crystal & symmetry & case & expt. & method & remark & specific surface energy [J m-2] \\
\hline
Ti$_{2}$Mo & #139 & (001)-oriented surface, 9.4 Å film & - & PBEsol & - & 1.6 \\
NbNi$_{4}$ & #74 & (100)-oriented surface, 7.6 Å film & - & PET-OMat-S (machine-learned potential) & - & 2.2 \\
Ca$_{2}$AlSi & #38 & (010)-oriented surface, 6.6 Å film & - & r²SCAN+D3(BJ)-ATM & - & 1.1 \\
RuAl$_{2}$ & #139 & (001)-oriented surface, 4.2 Å film & - & r²SCAN & - & 1.8 \\
Rh4InSe8 & F-43m & (001) surface, 10.5 Å film & - & PBEsol & - & 0.4 \\
β-AgGaO$_{2}$ & - & (100)-oriented surface, 8.2 Å film & - & SCAN+rVV10 & doubtful: it includes the strain energy of another functional's geometry & 1.1 \\
Zr2MoGe2 & P4/mbm & (100) surface, 6.8 Å film & - & r²SCAN+SOC & doubtful: it includes the strain energy of another functional's geometry & 2.4 \\
NbMoGe$_{4}$ & #12 & (110)-oriented surface, 9.3 Å film & - & HSE06 & doubtful: it includes the strain energy of another functional's geometry & 1.8 \\
BaRh$_{2}$Ge$_{2}$ & #139 & (101)-oriented surface, 3.9 Å film & - & HSE06 & doubtful: it includes the strain energy of another functional's geometry & 1.2 \\
Eu$_{2}$PBr & #166 & (10$\bar{1}$0)-oriented surface, 4.9 Å film & - & PET-OMat-S (machine-learned potential) & - & 0.6 \\
AgCu3 & R-3m & (11-20) surface, 6.6 Å film & - & r²SCAN & - & 1.3 \\
AgF & #194 & (10$\bar{1}$0)-oriented surface, 5.3 Å film & - & r²SCAN+SOC & doubtful: this method may have relaxed the cell to another structure than the given one & 0.4 \\
RbCaCl$_{3}$ & #127 & (100)-oriented surface, 11.1 Å film & - & HSE12 & doubtful: it includes the strain energy of another functional's geometry & 0.3 \\
Ti2RhC & R-3m & (11-20) surface, 5.9 Å film & - & AM05 & doubtful: it includes the strain energy of another functional's geometry & 2.6 \\
Ni$_{2}$Se$_{3}$ & #167 & (10$\bar{1}$1)-oriented surface, 10.0 Å film & - & AM05 & doubtful: it includes the strain energy of another functional's geometry & 0.7 \\
LaAgPb & #186 & (11$\bar{2}$0)-oriented surface, 7.3 Å film & - & HISS+SOC & doubtful: it includes the strain energy of another functional's geometry & 1.0 \\
AuAg$_{4}$In & #156 & (11$\bar{2}$0)-oriented surface, 4.4 Å film & - & r²SCAN & - & 0.9 \\
Sr$_{2}$SiO$_{4}$ & #70 & (010)-oriented surface, 7.6 Å film & - & r²SCAN & - & 1.3 \\
beta-Co & - & (110)-oriented surface, 3.7 Å film & Co (Fm-3m): mean surface energy = 2.282 J/m² (high temperature, near melting point) & PBEsol & - & 2.9 \\
ZrS2 & Fd-3m & (001) surface, 7.7 Å film & - & MACE-MPA-0+D3(BJ) (machine-learned potential) & - & 0.6 \\
Ti3RhZn2 & P4mm & (110) surface, 8.8 Å film & - & HSE12s+SOC & doubtful: it includes the strain energy of another functional's geometry & 2.0 \\
Li$_{2}$UN$_{2}$ & #164 & (11$\bar{2}$0)-oriented surface, 3.4 Å film & - & PBEsol & - & 1.2 \\
β-MoGe2 & I4/mmm & (100) surface, 8.2 Å film & - & r²SCAN & - & 2.1 \\
RuNi$_{4}$Al$_{5}$ & #12 & (110)-oriented surface, 7.7 Å film & - & HSE12s & doubtful: it includes the strain energy of another functional's geometry & 2.0 \\